First-principles data

1. pretulite (ScPO4): PBE (remark: doubtful) conduction-band effective mass 2.61 m_0
2. CaWO4 in I41/a, at 6 GPa: PBE conduction-band effective mass 3.50 m_0
3. Sn4Hf3GeN8 in Pm, -0.5% biaxial strain in the (100) plane: LDA conduction-band effective mass 0.44 m_0
4. CaSrTi2O6 in Pmm2, orthorhombic: r2SCAN conduction-band effective mass 0.65 m_0
5. InAlO3 in R3m, rhombohedral: LDA conduction-band effective mass 0.28 m_0
6. InGa3Se4 in P3m1: PBE+D3(BJ) conduction-band effective mass 0.10 m_0
7. Tl2ClI in Amm2, orthorhombic, -4.5% strain applied along the [100] axis: LDA conduction-band effective mass 0.27 m_0
8. In7AlP7As in Pm, +0.5% biaxial strain in the (001) plane: r2SCAN conduction-band effective mass 0.08 m_0
9. GaP, +1.5% [110]/[001] shear strain: PBEsol (remark: doubtful) conduction-band effective mass 0.32 m_0 [measured: GaP (F-43m): electron mass = 0.25 m_e (n-type, cyclotron mass, B along [100], pulsed-field cyclotron resonance)]
10. ScInN2 in P4/mmm, tetragonal: PBE conduction-band effective mass 0.09 m_0
11. K2ClBr in P4/mmm, at 4.5 GPa: PBE+D3 conduction-band effective mass 0.39 m_0
12. Ge2N2O in Cmc2_1, orthorhombic, ε_biax = +3% in the (001) plane, all other strains zero: PBE conduction-band effective mass 0.28 m_0
13. Ba2SrZr2Nb2O12 in R-3m, rhombohedral: PBE (remark: doubtful: the result may have an error that comes from the set-up or the analysis) conduction-band effective mass 0.60 m_0
14. TiGe3O8 in Immm, on the lattice of TiSi3O8: LDA conduction-band effective mass 1.26 m_0
15. K2SeBr6 in Fm-3m, cubic, -1% strain applied along the [110] axis: PBE (remark: doubtful) conduction-band effective mass 0.39 m_0
16. GaSc2AlN4 in P2/m, monoclinic: PBE (remark: doubtful) conduction-band effective mass 0.43 m_0